{"formula": "silicon-I", "case": "nearest-neighbor Zn_Si–As_Si pair, charge +1, spin 1, about C3v symmetry", "xc": "DD-PBE0 on HSE06 geometries", "remark": "the ground state is unsure; probably depends on the cell's size", "combined contribution of all arsenic atoms to the net spin magnetisation [electrons]": 0.01, "combined contribution of all silicon atoms to the net spin magnetisation [electrons]": 1.80, "combined contribution of all zinc atoms to the net spin magnetisation [electrons]": 0.19}
{"formula": "amorphous In-Ga-Zn-O (In:Ga:Zn = 1:1:2)", "case": "In atom (bonded to 6 O at 2.02 to 2.64 Å), defect-free, quenched sample 5", "xc": "r2SCAN with semicore states", "remark": "such values missed their lab check, which had only other elements; a learned potential made the glass", "QCC C_Q for In-115 [MHz]": -302}
{"formula": "alpha-alumina", "sg": "R-3c", "case": "nearest-neighbor O_i–C_Al pair, charge +2, C1 symmetry, local vibrational mode: the 4th highest of 5", "xc": "r2SCAN meta-GGA", "remark": "its lab check passed, but had no case like this", "¹²C→¹³C isotope shift of the harmonic frequency for the defect's C atom [cm^-1]": -8.4, "Δω_harm (¹⁶O → ¹⁸O at the defect O) [cm^-1]": -21.1, "ν_harm(¹⁸O) − ν_harm(¹⁶O) for substitution of one oxygen atom 1.43 Å from the O of the defect [cm^-1]": -12.4}
{"formula": "gallium nitride (GaN)", "sg": "P6_3mc", "case": "S on N's site at the threading mixed (a+c) dislocation, Burgers vector 1/3⟨11-23⟩, line along [0001], glide plane (1-100), lowest core structure found, one defect per 10.4 Å of line", "xc": "r2SCAN meta-GGA", "nearest-neighbor distance of S in bulk, q = +1 [Å]": 2.26, "net charge on the sulfur atom from Löwdin population analysis, for the bulk defect with total charge +1 [e]": -0.09}
{"formula": "OCH2CF3⁻ + SiCl3 fragmentation channel in DEA to gaseous SiCl3(OCH2CF3)", "xc": "r2SCAN-D4//ωB97X-D3(BJ)", "remark": "not checked against measurements", "thermochemical reaction threshold ΔE(0 K) [eV]": 2.30}
{"formula": "zinc-blende GaP", "sg": "F-43m", "case": "Ti on Ga's site, in its lowest form at each charge", "xc": "HSE06 hybrid DFT", "remark": "not checked against measurements", "relaxation volume of the defect with charge 0 [Å^3]": 6.0, "lowest (most negative or least positive) strain derivative of the formation energy among defect orientations, (001) biaxial tension, q = 0 [meV/%]": -48, "biaxial strain coefficient of the defect formation energy ((001) plane, tensile positive), highest value over all orientations, charge state 0 [meV/%]": -16, "minimum ∂E_form/∂ε over orientations, uniaxial tension along [110] with lateral relaxation, charge state 0 [meV/%]": -24, "strain sensitivity of the defect formation energy under [110] uniaxial tensile stress, signed maximum over orientations (q = 0) [meV/%]": -8}
{"formula": "isolated O⁰–K⁰ atom pair", "case": "lowest electronic state found, relative to the separate atoms", "xc": "scalar-relativistic PBE0", "remark": "not checked against measurements", "interaction energy ΔE_int at 0.8 Å [eV]": 74.09, "interaction energy ΔE_int at 0.9 Å [eV]": 42.28, "interaction energy ΔE_int at 1 Å [eV]": 24.64, "interaction energy ΔE_int at 1.1 Å [eV]": 14.71, "interaction energy ΔE_int at 1.2 Å [eV]": 8.951, "interaction energy ΔE_int at 1.3 Å [eV]": 5.360}
{"formula": "gas-phase dissociative ionization e⁻ + Rh(Me-amd)(CO) → Rh(CO) + Me-amd⁺ (rearranged) + 2 e⁻", "case": "Me-amd: N,N'-dimethylacetamidinato", "xc": "B2GP-PLYP-D3(BJ)//ωB97X-D3(BJ)", "remark": "not checked against measurements", "thermochemical reaction threshold ΔE(0 K) [eV]": 11.46}
{"formula": "hydrogen-passivated (2×1) reconstruction of the silicon (001) surface, outside the reaction site", "case": "reaction Si2H6(g) → SiH3* + SiH3* (dissociative adsorption; SiH3 goes to the Si atom and SiH3 to the C atom) at the two atoms of one dimer (bare Si and bare C), 2.36 nm² cell", "xc": "r2SCAN+rVV10", "remark": "this method missed its lab check on barriers", "Ea from the adsorbed state [eV]": 0.49, "ΔETS with reactants at infinite separation as reference [eV]": 0.03, "ΔE‡_rev [eV]": 2.65, "energetic span of the reaction path (largest rise from any state to a later one) [eV]": 0.49}
{"formula": "C substituting for Se in free-standing monolayer GaSe", "xc": "r2SCAN+rVV10+SOC", "remark": "such values missed their lab check", "E(0/-) - E_VBM [eV]": 1.17, "E_CBM - E(0/-) [eV]": 1.40, "(0/-1) transition level referenced to vacuum [eV]": -4.89, "E(-/2-) - E_VBM [eV]": 3.02, "E_CBM - E(-/2-) [eV]": -0.46, "(-1/-2) transition level referenced to vacuum [eV]": -3.03}
{"formula": "gas-phase ion-pair formation e⁻ + SiMeI → SiMe⁺ + I⁻ + e⁻", "xc": "B2GP-PLYP-D3(BJ)//ωB97X-D3(BJ)", "remark": "not checked against measurements", "thermochemical reaction threshold ΔE(0 K) [eV]": 7.10}
{"formula": "the reaction Mo(NH3)F2* → Mo(NH3)F* + F* on Mo/N-terminated β-Mo2N(001)", "xc": "rev-vdW-DF2", "stretched Mo-F bond length in the TS geometry (bond breaking) [Å]": 2.88, "imaginary frequency of the transition state (magnitude, rigid slab) [cm^-1]": 80, "transition-state net Bader charge of the adsorbate [e]": -0.70, "ZPE correction to the forward barrier [eV]": -0.02}